HSE06@PBE gives orthorhombic HAlO2 (space group Pmn21) (at a pressure of 5 GPa) a calculated smallest direct gap of 7.890 eV.